compound & system & theory & result \\
\hline
stannite-type GaZn2CuSe4 & F_{Se} center & HSE06 hybrid DFT & trap level Et − Ev (-/+) 1.45 eV; trap depth Ec − Et (-/+) 0.35 eV \\
CuPt-ordered Ga0.5Al0.5As & C_{As} center, site 3a at 0 0 0.12 & HSE06 hybrid DFT & trap level Et − Ev (-/0) 0.04 eV; trap depth Ec − Et (-/0) 1.67 eV \\